Computed values

CaBi2O6 in P-31m by r2SCAN -> orientationally averaged effective hole mass (harmonic average) 3.598 m₀